Computed values

We ran DFT-r2SCAN on the point defect In_Ga⁰ (site 2 of 2) in InGa2P3 (indium gallium phosphide) [No. 186] (36-atom supercell) and found that its average displacement of first-nearest-neighbor atoms away from the defect site is 0.141 Å and its maximum host-atom displacement is 0.146 Å.
We ran DFT-PBEsol on a neutral Co-on-Ge antisite in Co4GeSi3 [R3] (32-atom cell) and found that its average displacement of first-nearest-neighbor atoms away from the defect site is -0.027 Å and its maximum host-atom displacement is 0.090 Å.
We ran DFT-PBEsol on a neutral Si vacancy (site 3 of 5) in GeSi5N8 [Pm] (28-atom cell) and found that its average displacement of first-nearest-neighbor atoms away from the defect site is 0.150 Å and its maximum host-atom displacement is 0.176 Å.
When the point defect V_N⁰ (next to 2 Al, 1 Ga and 1 In) in In2GaAl3N6 (indium gallium aluminum nitride) [No. 8] (36-atom supercell) is calculated with DFT-PBEsol, the average displacement of first-nearest-neighbor atoms away from the defect site is -0.023 Å and the maximum host-atom displacement is 0.273 Å.
When the point defect P_Al⁰ in Ga2AlP3 (gallium aluminum phosphide) [No. 44] (30-atom supercell) is calculated with DFT-PBEsol, the average displacement of first-nearest-neighbor atoms away from the defect site is 0.039 Å and the maximum host-atom displacement is 0.057 Å.
When a neutral S vacancy (site 3 of 3) in TiSn3S7Te [R3m] (24-atom cell) is calculated with DFT-PBE, the average displacement of first-nearest-neighbor atoms away from the defect site is 0.205 Å and the maximum host-atom displacement is 0.207 Å.
When the point defect V_Na⁰ in NaReO4 (sodium rhenium oxide) [No. 15] (24-atom supercell) is calculated with DFT-r2SCAN, the average displacement of first-nearest-neighbor atoms away from the defect site is 0.064 Å and the maximum host-atom displacement is 0.124 Å.
When the point defect V_Bi⁰ (site 1 of 2) in GeBi4Te7 [No. 164] (36-atom supercell) is calculated with rVV10, the average displacement of first-nearest-neighbor atoms away from the defect site is -0.060 Å and the maximum host-atom displacement is 0.234 Å.